DFT results

a (010)-oriented monoclinic GaNi$_{2}$S$_{3}$ surface in No. 9 (slab thickness = 10.8 Å) was studied in DFT-HSE06, where its density of states within about 0.2 eV of the Fermi level equals 0.448 states/eV per atom.
A S dopant on a N site (S$_{\mathrm{N}}$) (next to 3 Hf and 3 Sc) in rhombohedral Hf$_{3}$N$_{8}$Sc$_{4}$Ta in No. 166 (1 out of 16) was studied in DFT-r2SCAN, where its lattice constant a equals 6.397 Å, its lattice constant c equals 15.75 Å, its mean distance from the doped site to its 6 nearest neighbours equals 2.403 Å and its change in volume per atom equals 2.965 %.
Within DFT (LDA), a neutral missing Zr atom (v$_{\mathrm{Zr}}$) (site 1 of 2) in hexagonal MgSnZr$_{6}$ in No. 187 (vs. pure elements, 24 atoms/cell) (remark: doubtful: it includes the strain energy of another functional's geometry) is found to have a formation energy of 2.45 eV.
Within DFT-PBEsol, trigonal Al$_{2}$InPSb$_{2}$ in No. 156 is found to have a bulk modulus of 56 GPa.
A neutral interstitial H atom (H$_{\mathrm{i}}$) in rhombohedral Br$_{4}$CdMn in No. 166 (periodic cell with 24 atoms) was studied in HSEsol, where its calculated widest gap near the Fermi level equals 2.688 eV, its calculated gap between filled and empty levels equals 2.688 eV, its net spin moment of the cell equals 19 μB and its largest spin moment on one atom equals 4.572 μB.
The (110) surface of Rb2Te5 in C2/m (6.7 Å film) was studied in sX-LDA (remark: doubtful: it includes the strain energy of another functional's geometry), where its surface energy equals 0.18 J/m².
The (110) surface of V3Ag2 in I4/mmm (8.5 Å film) was studied in DFT-r2SCAN, where its mean distance to the nearest neighbour equals 2.522 Å, its distance between the film's outermost nuclei equals 6.438 Å and its shortest distance between two atoms equals 2.346 Å.
Within mBEEF, a (11-20)-oriented rhombohedral KScSe$_{2}$ surface in No. 160 (slab thickness = 5.9 Å) is found to have an ionization energy of 4.65 eV.
a (11-20)-oriented trigonal Al$_{2}$C$_{2}$Cr$_{3}$W surface in No. 156 (slab thickness = 7.2 Å) was studied in DFT-HSE06, where its density of states within about 0.2 eV of the Fermi level equals 0.189 states/eV per atom, its spin polarisation near the Fermi level equals -0.38 % and its largest spin moment on one atom equals 2.658 μB.
Within DFT-PBEsol, a neutral missing Ga atom (v$_{\mathrm{Ga}}$) (next to 1 As and 3 P) in orthorhombic AsGa$_{3}$P$_{2}$ in No. 31 (vs. pure elements, 24 atoms/cell) is found to have a formation energy of 3.87 eV.
Within DFT-HSE06, a neutral As vacancy (4-fold site) in La2Ir4CuAs3 in P-4m2 (40-atom cell) is found to have a density of states within about 0.4 eV of the Fermi level of 0.306 states/eV per atom.
tetragonal BaO$_{6}$SrZr$_{2}$ in No. 121 was studied in DFT-PBEsol, where its lattice constant a equals 5.814 Å, its lattice constant c equals 8.377 Å, its density equals 5.904 g/cm³, its mean distance to the nearest neighbour equals 2.211 Å and its shortest distance between two atoms equals 2.094 Å.
Within DFT-r2SCAN, AgCu2AsSe3S in Cm is found to have an energy of mixing from AgCu2AsS4 and AgCu2AsSe4 in the I-42m structure of 2.381 meV/atom.
Within PET-OMAD-S (machine-learned potential), a neutral Sc vacancy in ScRhCu2 in P4/mmm (32-atom cell, from the pure elements) is found to have a formation energy of 3.31 eV.
A Ge dopant on a vanadium site (Ge$_{\mathrm{V}}$) in cubic Co$_{3}$V in No. 221 (1 out of 8) was studied in DFT-HSE06, where its substitution energy equals -0.02 eV.
Within PET-OMAD-S (machine-learned potential), monoclinic CdSe$_{2}$Te$_{3}$Zn$_{4}$ in No. 8 is found to have a volume of 26.8 Å³ per atom.
Within DFT-HSE06, a (11-20)-oriented hexagonal AlAuNb surface in No. 194 (slab thickness = 8.8 Å) (remark: doubtful: it includes the strain energy of another functional's geometry) is found to have a surface energy of 1.72 J/m².
Within r²SCAN+D3(BJ)-ATM, the (110) surface of Ta2Ir2AlSb in I-42d (8.6 Å film) is found to have a surface energy of 2.56 J/m².
An In dopant on a Mo site (In$_{\mathrm{Mo}}$) in layered hexagonal MgMoN$_{2}$ (1 out of 8) was studied in DFT-r2SCAN, where its calculated gap between filled and empty levels equals 0.000 eV.
Within HSE12, tetragonal Ag$_{2}$HfZr in No. 99 is found to have a density of states within about 0.4 eV of the Fermi level of 0.407 states/eV per atom, a shear modulus (Hill average) of 56.41 GPa, a Young's modulus (Hill average) of 145.9 GPa, an elastic constant C11 of 169.0 GPa, an elastic constant C12 of 92.86 GPa and an elastic constant C13 of 95.45 GPa.
ordered PbS0.25Se0.25Te0.5(010) in Cm, no. 8 (4.4 Å thick film) was studied in PET-OMAD-S (machine-learned potential), where its surface energy equals 0.25 J/m².
Within DD-r²SCANH, a neutral missing Mg atom (v$_{\mathrm{Mg}}$) (6-fold site) in hexagonal Ge$_{3}$Mg$_{2}$O$_{8}$ in No. 186 (periodic cell with 26 atoms) is found to have a calculated widest gap near the Fermi level of 3.232 eV, a calculated gap between filled and empty levels of 0.696 eV, a net spin moment of the cell of 2 μB and a largest spin moment on one atom of 0.403 μB.
Within optB86b-vdW, a Zn dopant on a Ge site (Zn$_{\mathrm{Ge}}$) (next to 4 Ge, 1 Nb, 5 Si and 4 Ti) in monoclinic Ge$_{5}$NbSi$_{3}$Ti$_{3}$ in No. 3 (1 out of 15) is found to have a density of states within about 0.4 eV of the Fermi level of 0.369 states/eV per atom.
rhombohedral CN$_{4}$Y$_{5}$ in No. 166 was studied in HSE03, where its density of states within about 0.4 eV of the Fermi level equals 0.177 states/eV per atom.
Within MS0, cubic BaGeSi in No. 198 (remark: doubtful: it includes the strain energy of another functional's geometry) is found to have a formation energy of -0.38 eV per atom.
Within WC, SrTlO2Br in P21/m is found to have a calculated smallest direct gap of 2.310 eV.
Within DFT-PBEsol, a (100)-oriented tetragonal CaCl$_{3}$Rb surface in No. 127 (slab thickness = 7.4 Å) is found to have an ionization energy of 7.00 eV.
Within DFT-r2SCAN, a (010)-oriented orthorhombic Ir$_{5}$Pt surface in No. 65 (slab thickness = 17.3 Å) is found to have a surface energy of 3.38 J/m².
2H-BaNiO3 in P63/mmc was studied in DFT-HSE06, where its calculated widest gap near the Fermi level equals 3.166 eV and its calculated gap between filled and empty levels equals 3.166 eV.
cubic AuCu$_{4}$Hf in No. 216 was studied in MACE-MPA-0 (machine-learned potential), where its volume equals 13.9 Å³ per atom.
Li substituting for Mg (site 1 of 2) in CaMg6Y in P4/mmm (1 in 24) was studied in DFT-r2SCAN, where its substitution energy equals 0.23 eV.
Within GAM, monoclinic Ag$_{2}$Cu$_{2}$Te$_{4}$Ti in No. 5 is found to have a median energy of the optical transitions of 2.784 eV and an energy of mixing from Cu4TiTe4 and Ag4TiTe4 in the I-42m structure of 2.783 meV/atom.